Q: What does rev-vdW-DF2 give for atomic H on N(CH3)2-precovered (3.0 nm⁻²) Al/Rh-terminated RhAl(110) (1.01 nm² cell)?
A: The shortest bond from adsorbate H to surface Rh is 1.63 Å.

Task: estimate the PBEsol on HSE06 geometries result for an O vacancy with added S (charge 0; 1.5 Å into the amorphous InGaZnO4 from the interface; nearest its centre are S at 0.0 Å, In at 2.5 Å and In at 2.5 Å) in a stack of amorphous InGaZnO4 with an amorphous SiO2 overlayer (remark: atoms' shifts narrowly missed their lab check; one small model of the interface).
Answer: initial-state O 1s binding-energy shift caused by the defect (mean over 2 atoms 3.5 Å from the defect's centre) 0.01 eV and initial-state Ga 2p binding-energy shift caused by the defect (one atom 3.6 Å from the defect's centre) -0.08 eV